DFT results

According to r²SCAN ΔSCF on r²SCAN+rVV10 geometries, a C atom (in a molecule with no bond to the surface; bonded to 3 H and C) of intact adsorbed BuOH on trimethylsilylated α-cristobalite SiO2(101) (2.4 OSiMe3/nm², 2.4 OH/nm²) (0.61 nm⁻² coverage) (remark: not checked against measurements; one of several forms of this termination) has a core-level C 1s binding-energy shift (relative to C bonded to 3 H and C in gaseous BuOH) of -0.76 eV, an initial-state part of the C 1s shift (relative to C bonded to 3 H and C in gaseous BuOH) of 0.00 eV and a final-state (screening) part of the C 1s shift (relative to C bonded to 3 H and C in gaseous BuOH) of -0.76 eV.